Calculations on triclinic Cs12Pb12B12Se37 (P1) with r2SCAN+rVV10 yield a crystallographic density Dx of 5.15 g/cc, an E_compound − E_competing phases of 36 meV/atom and a cohesive energy of the solid of 3.75 eV atom⁻¹.

Calculations on Si2Se3 (P6122) with r2SCAN+rVV10 yield a calculated direct gap Eg^dir of 2.35 eV.

Calculations on AuHfTiO5 (P21/c) with r2SCAN+U yield a calculated direct gap Eg^dir of 1.39 eV.

With HSE06, we obtain for ZnBeWMoN4 (P3m1) a calculated band gap of 1.15 eV.

Calculations on the (10-10) surface plane of hexagonal NaRaP (P-62m) with r2SCAN yield a surface energy γ of 0.58 J/m2.

With r2SCAN, we obtain for tetragonal SrGeO2 (P4/n) a volume per atom of 23.4 Å³ per atom.

Calculations on orthorhombic KFe4N4 (Cmmm) with r2SCAN yield a net spin moment of 0.00 Bohr magnetons per atom.

Calculations on Nd2PdPb (Pnma) with r2SCAN yield a volume per atom of 28.3 Å³ per atom.